First-principles data

Crystal & Space group & Theory & Result \\
\hline
SrCu2Ge2 & I4/mmm & DFT (r2SCAN) & interband ε_2 averaged over 800–2500 nm 11 \\
Mg3AgZn2 & Cmmm & DFT (r2SCAN) & interband ε_2 at 3 eV 5.7; interband ε_2 at 5 eV 1.6 \\